{"compound": "hexagonal lanthanum oxide", "space_group": "P-3m1", "system": "(0001) in-plane biaxial strain of -1.6%", "measured": "unstrained La2O3 (P-3m1): band gap = 6.0 eV (approximate)", "method": "HSE06@PBE", "calculated band-gap energy [eV]": 5.81}
{"compound": "AlB2N3", "space_group": "Imm2", "system": "shear strain of +0.75% between the [010] and [001] directions", "method": "HSE06@PBE", "calculated band-gap energy [eV]": 4.44}